DFT (PBEsol) predicts that Te replacing S in ε-In₂S₃ (site fraction 1/24) has an energy of substitution of 1.10 eV. HSE06 hybrid DFT predicts that Al replacing W in tetragonal WO₃ [P4/ncc, No. 130] (site fraction 1/8) (remark: doubtful: it includes the strain energy of another functional's geometry) has an energy of substitution of 5.21 eV. HSE06 hybrid DFT gives Cd replacing Zn in AlZnCu₄ [C2/m, No. 12] (site fraction 1/6) an energy of substitution of 0.56 eV. DFT-LDA predicts that Cl substituting for Se in Ti5Se4 [I4/m] (1 in 12) (remark: doubtful: it includes the strain energy of another functional's geometry) has an energy of substitution of 0.37 eV. DFT (PBEsol) predicts that Mg replacing Ag in AgAu₄ [I4/mmm, No. 139] (site fraction 1/5) (remark: doubtful) has an energy of substitution of -1.29 eV. r²SCAN+D3(BJ) gives Zn replacing Ga (4-fold site) in AlGa₄N₃P₂ [C2, No. 5] (site fraction 1/12) an energy of substitution of 1.45 eV. PET-OMAD-S (machine-learned potential) gives Al substituting for Sn (site 3 of 3) in TiSn3S4Se4 [Pm] (1 in 6) (remark: doubtful: it includes the strain energy of another functional's geometry) an energy of substitution of -0.68 eV. DFT-LDA gives Cu substituting for Au in Sc3NiAu2 [P4/mmm] (1 in 8) (remark: doubtful: it includes the strain energy of another functional's geometry) an energy of substitution of 1.11 eV. MS1 predicts that Sb replacing Se in tetragonal CdCu₂GeSe₄ (site fraction 1/16) (remark: doubtful: it includes the strain energy of another functional's geometry) has an energy of substitution of 1.24 eV. r2SCAN meta-GGA predicts that Ga replacing Al in Heusler AlRu₂Nb (site fraction 1/8) has an energy of substitution of 0.63 eV. HSE06 hybrid DFT predicts that Li replacing Ge in orthorhombic Cu₂GeSe₃ [Imm2, No. 44] (site fraction 1/5) has an energy of substitution of 0.13 eV. r2SCAN meta-GGA gives Br replacing Te (3-fold site) in hexagonal Sb₂Te [P-3m1, No. 164] (site fraction 1/12) (remark: doubtful: it includes the strain energy of another functional's geometry) an energy of substitution of -0.01 eV. MACE-MPA-0+D3(BJ) (machine-learned potential) gives Hg replacing Cd in stannite SnCdCu₂S₄ (site fraction 1/4) an energy of substitution of 0.88 eV. r2SCAN meta-GGA predicts that Au replacing Ag (3-fold site) in Ag₃SiF₇ [Cm, No. 8] (site fraction 1/9) (remark: doubtful: it includes the strain energy of another functional's geometry) has an energy of substitution of 1.34 eV. HSE06 hybrid DFT gives Bi substituting for Ca in CsCaHF2 [P4/mmm] (1 in 6) an energy of substitution of 6.42 eV. rVV10 predicts that I replacing At (site 3 of 3) in TaAt₄ [C2/m, No. 12] (site fraction 1/24) has an energy of substitution of -0.56 eV. AM05 gives Ge replacing S in PtS [P4₂/m, No. 84] (site fraction 1/16) (remark: doubtful: it includes the strain energy of another functional's geometry) an energy of substitution of 1.50 eV. MACE-MPA-0 (machine-learned potential) predicts that Co replacing Rh (site 1 of 3) in Rh₃Ir₃Sc₂B₄ [P2/m, No. 10] (site fraction 1/6) has an energy of substitution of 0.47 eV. r²SCAN+SOC predicts that Sb substituting for Sn (site 2 of 3) in La2PdCu3Sn4 [C222] (1 in 12) has an energy of substitution of -0.09 eV. optPBE-vdW gives Si replacing C in GaTi₂C [R3m, No. 160] (site fraction 1/7) (remark: doubtful: it includes the strain energy of another functional's geometry) an energy of substitution of 3.13 eV. DFT (PBEsol) gives Si substituting for Bi in NiBiF5 [C2/c] (1 in 4) (remark: not the ground state) an energy of substitution of -0.87 eV. r2SCAN meta-GGA gives Cr replacing Al in A15 AlMo₃ [Pm-3n, No. 223] (site fraction 1/8) an energy of substitution of 2.01 eV. HSE06 hybrid DFT gives I replacing S in TiS [P-6m2, No. 187] (site fraction 1/27) an energy of substitution of 4.15 eV. DFT (PBEsol) gives Mg replacing Al (site 3 of 8) in Al₈PAs₅Sb₂ [Cm, No. 8] (site fraction 1/24) (remark: doubtful) an energy of substitution of 0.44 eV. HSE06 hybrid DFT predicts that Cd substituting for Zn in VNi2Zn [P4/mmm] (1 in 8) (remark: doubtful: it includes the strain energy of another functional's geometry) has an energy of substitution of 1.08 eV. r²SCAN+D3(BJ) gives Cl replacing I (1-fold site) in TeI₄ [P-1, No. 2] (site fraction 1/24) (remark: doubtful: it includes the strain energy of another functional's geometry) an energy of substitution of -0.35 eV. HSE06 hybrid DFT predicts that Zn substituting for Mg in Mg2NiCu3 [R-3m] (1 in 8) has an energy of substitution of 0.35 eV. r²SCAN-L gives Ru replacing Ti in NiAs-type TiSe (site fraction 1/18) (remark: doubtful: it includes the strain energy of another functional's geometry) an energy of substitution of 2.34 eV. MACE-MPA-0 (machine-learned potential) gives Hg replacing Ag in Ag₃CrSe₄ [P-43m, No. 215] (site fraction 1/12) an energy of substitution of -0.06 eV. DFT (PBEsol) gives Au replacing Zn in Al₂ZnBa₂ [C2/m, No. 12] (site fraction 1/7) an energy of substitution of -1.06 eV. r²SCAN+rVV10 predicts that Cu substituting for Ni in ZrNiSi [P4/nmm] (1 in 8) has an energy of substitution of 0.58 eV. r²SCAN+rVV10 predicts that Sb replacing Te (9-fold site) in SnWS₂Te₂ [Cm, No. 8] (site fraction 1/12) (remark: doubtful) has an energy of substitution of 0.28 eV.